With SevenNet-0 (machine-learned potential), we obtain for Mn₃Ir in Pm-3m (remark: doubtful: the cell is unstable against strain in DFT) a Voigt–Reuss–Hill shear modulus of 97.98 GPa, an E_VRH of 270.2 GPa, a stiffness matrix element C11 of 433.4 GPa, a stiffness matrix element C12 of 340.3 GPa, a stiffness matrix element C44 of 160.4 GPa and a Poisson's ratio (Hill) of 0.379.
With MACE-MPA-0 (machine-learned potential), we obtain for Ti3Ru2Tl3 in P-62m a Voigt–Reuss–Hill shear modulus of 43.61 GPa, an E_VRH of 116.2 GPa, a stiffness matrix element C11 of 174.2 GPa, a stiffness matrix element C12 of 110.2 GPa, a stiffness matrix element C13 of 64.59 GPa and a stiffness matrix element C33 of 212.8 GPa.
Calculations on Tl2HCl in P4/mmm with DFT (LDA) yield a Voigt–Reuss–Hill shear modulus of 8.33 GPa, an E_VRH of 22.70 GPa, a stiffness matrix element C11 of 38.58 GPa, a stiffness matrix element C12 of 36.53 GPa, a stiffness matrix element C13 of 5.42 GPa and a stiffness matrix element C33 of 74.84 GPa.
With MACE-MPA-0 (machine-learned potential), we obtain for CuZn₂P₂O₈ in P-1 a Voigt–Reuss–Hill shear modulus of 38.77 GPa, an E_VRH of 99.86 GPa, a Poisson's ratio (Hill) of 0.288, a longitudinal wave speed cL in a polycrystal of 5.574 km s⁻¹, a transverse sound velocity vt of the polycrystalline aggregate of 3.042 km s⁻¹ and a θD^el of 444.8 K.
Calculations on CrOs3 in Pmmn with MACE-MPA-0 (machine-learned potential) yield a Voigt–Reuss–Hill shear modulus of 210.9 GPa, an E_VRH of 529.4 GPa, a Poisson's ratio (Hill) of 0.255, a longitudinal wave speed cL in a polycrystal of 5.835 km s⁻¹, a transverse sound velocity vt of the polycrystalline aggregate of 3.346 km s⁻¹ and a θD^el of 462.2 K.
Calculations on SmAgO₃ in Pm-3m with PET-OMat-S (machine-learned potential) yield a Voigt–Reuss–Hill shear modulus of 40.81 GPa, an E_VRH of 112.4 GPa, a stiffness matrix element C11 of 290.4 GPa, a stiffness matrix element C12 of 82.74 GPa, a stiffness matrix element C44 of 19.24 GPa and a Poisson's ratio (Hill) of 0.377.
With Stillinger-Weber (force field), we obtain for Hg₂Zn₄SSe₅ in Cm a Voigt–Reuss–Hill shear modulus of 25.66 GPa, an E_VRH of 67.90 GPa, a Poisson's ratio (Hill) of 0.323, a longitudinal wave speed cL in a polycrystal of 3.952 km s⁻¹, a transverse sound velocity vt of the polycrystalline aggregate of 2.021 km s⁻¹ and a θD^el of 233.7 K.
With PET-OMat-S (machine-learned potential), we obtain for Ti₅Ru₃ in P4/mmm a Voigt–Reuss–Hill shear modulus of 83.40 GPa, an E_VRH of 214.8 GPa, a stiffness matrix element C11 of 321.2 GPa, a stiffness matrix element C12 of 92.21 GPa, a stiffness matrix element C13 of 102.0 GPa and a stiffness matrix element C33 of 282.6 GPa.
Calculations on MgZr₃As in Pm-3m with MACE-MPA-0 (machine-learned potential) yield a Voigt–Reuss–Hill shear modulus of 29.84 GPa, an E_VRH of 79.65 GPa, a stiffness matrix element C11 of 198.8 GPa, a stiffness matrix element C12 of 20.93 GPa, a stiffness matrix element C44 of 11.29 GPa and a Poisson's ratio (Hill) of 0.335.
Calculations on FrKNaSb in P-3m1 (at the lattice parameters of FrRbNaSb) with DFT-r2SCAN yield a Voigt–Reuss–Hill shear modulus of 6.09 GPa, an E_VRH of 14.60 GPa, a stiffness matrix element C11 of 24.11 GPa, a stiffness matrix element C12 of 6.66 GPa and a stiffness matrix element C13 of 5.31 GPa.
With PET-OMat-S (machine-learned potential), we obtain for iron vanadate in Cmmm a Voigt–Reuss–Hill shear modulus of 88.19 GPa, an E_VRH of 226.0 GPa, a Poisson's ratio (Hill) of 0.281, a longitudinal wave speed cL in a polycrystal of 8.021 km s⁻¹, a transverse sound velocity vt of the polycrystalline aggregate of 4.425 km s⁻¹ and a θD^el of 670.5 K.
With PET-OMat-S (machine-learned potential), we obtain for Pt₂Cu₂Mn in R-3m (at the lattice parameters of Pt₂Cu₂Al) a Voigt–Reuss–Hill shear modulus of 67.97 GPa, an E_VRH of 178.0 GPa, a stiffness matrix element C11 of 258.4 GPa, a stiffness matrix element C12 of 94.54 GPa, a stiffness matrix element C13 of 109.8 GPa and a stiffness matrix element C33 of 256.5 GPa.
Calculations on AlSBr in P2₁/m (at the lattice parameters of AlSCl) with rev-vdW-DF2 yield a Voigt–Reuss–Hill shear modulus of 13.50 GPa, an E_VRH of 34.89 GPa and a Poisson's ratio (Hill) of 0.292.
With PET-OMat-S (machine-learned potential), we obtain for Pt₅CuAl₄ in P4/mmm a Voigt–Reuss–Hill shear modulus of 40.11 GPa, an E_VRH of 112.2 GPa, a stiffness matrix element C11 of 205.4 GPa, a stiffness matrix element C12 of 197.0 GPa, a stiffness matrix element C13 of 131.8 GPa and a stiffness matrix element C33 of 329.6 GPa.
Calculations on Fe₅Mn₃ in I4/mmm with MACE-MPA-0 (machine-learned potential) yield a Voigt–Reuss–Hill shear modulus of 83.72 GPa, an E_VRH of 199.2 GPa, a stiffness matrix element C11 of 265.1 GPa, a stiffness matrix element C12 of -23.12 GPa, a stiffness matrix element C13 of 83.75 GPa and a stiffness matrix element C33 of 144.7 GPa.
With PET-OMAD-S (machine-learned potential), we obtain for InGa2Al4P7 in Imm2 a Voigt–Reuss–Hill shear modulus of 40.49 GPa, an E_VRH of 103.7 GPa, a Poisson's ratio (Hill) of 0.280, a hardness (Vickers, empirical estimate) of 6.113 GPa, a longitudinal wave speed cL in a polycrystal of 6.369 km s⁻¹ and a transverse sound velocity vt of the polycrystalline aggregate of 3.520 km s⁻¹.
Calculations on ScHfZr₂N₄ in P2/m with SevenNet-l3i5 (machine-learned potential) yield a Voigt–Reuss–Hill shear modulus of 130.1 GPa, an E_VRH of 330.0 GPa, a Poisson's ratio (Hill) of 0.269, a longitudinal wave speed cL in a polycrystal of 7.149 km s⁻¹, a transverse sound velocity vt of the polycrystalline aggregate of 4.020 km s⁻¹ and a θD^el of 583.1 K.
Calculations on Nb₃Ta₂Mo₂ in R-3m with PET-OMAD-S (machine-learned potential) yield a Voigt–Reuss–Hill shear modulus of 47.95 GPa, an E_VRH of 132.3 GPa, a stiffness matrix element C11 of 240.1 GPa, a stiffness matrix element C12 of 152.1 GPa, a stiffness matrix element C13 of 155.2 GPa and a stiffness matrix element C33 of 245.7 GPa.
Calculations on Mg₇NiO₈ in P4/mmm with SevenNet-l3i5 (machine-learned potential) yield a Voigt–Reuss–Hill shear modulus of 97.96 GPa, an E_VRH of 242.7 GPa, a stiffness matrix element C11 of 259.4 GPa, a stiffness matrix element C12 of 101.2 GPa, a stiffness matrix element C13 of 100.9 GPa and a stiffness matrix element C33 of 270.5 GPa.
Calculations on Ba₃GeO in Pm-3m with DFT-PBEsol yield a Voigt–Reuss–Hill shear modulus of 27.37 GPa, an E_VRH of 67.40 GPa, a stiffness matrix element C11 of 85.43 GPa, a stiffness matrix element C12 of 19.93 GPa, a stiffness matrix element C44 of 24.28 GPa and a Poisson's ratio (Hill) of 0.231.
With EAM (force field), we obtain for Pt₅Au in P-62m a Voigt–Reuss–Hill shear modulus of 51.30 GPa, an E_VRH of 144.3 GPa, a stiffness matrix element C11 of 357.7 GPa, a stiffness matrix element C12 of 239.9 GPa, a stiffness matrix element C13 of 195.2 GPa and a stiffness matrix element C33 of 339.5 GPa.
Calculations on Cd₄SnSe₂Te₃ in R3m with PET-OMAD-S (machine-learned potential) yield a Voigt–Reuss–Hill shear modulus of 22.68 GPa, an E_VRH of 59.85 GPa, a stiffness matrix element C11 of 84.92 GPa, a stiffness matrix element C12 of 37.43 GPa, a stiffness matrix element C13 of 43.72 GPa and a stiffness matrix element C33 of 77.09 GPa.
With PET-MAD-S 1.6 (machine-learned potential), we obtain for Hf₂Ti₂Cu₃ in P3m1 a Voigt–Reuss–Hill shear modulus of 50.18 GPa, an E_VRH of 131.5 GPa, a stiffness matrix element C11 of 199.5 GPa, a stiffness matrix element C12 of 79.75 GPa, a stiffness matrix element C13 of 76.15 GPa and a stiffness matrix element C33 of 179.7 GPa.
With DFT-r2SCAN, we obtain for germanium in P4₃2₁2 a Voigt–Reuss–Hill shear modulus of 55.07 GPa, an E_VRH of 128.1 GPa, a stiffness matrix element C11 of 174.5 GPa, a stiffness matrix element C12 of 20.48 GPa and a stiffness matrix element C13 of 26.65 GPa. In experiments on Ge (Fd-3m), the shear modulus is 54.8 GPa and the Young's modulus is 131.6 GPa (isotropic aggregate from single-crystal elastic data).